When PtSn2HfS8 [C2/m] is calculated with GLLB-SC, the calculated smallest direct gap is 1.613 eV.
We ran HISS on Sn2ZnBeSb3P [P1] and found that its calculated smallest direct gap is 1.049 eV.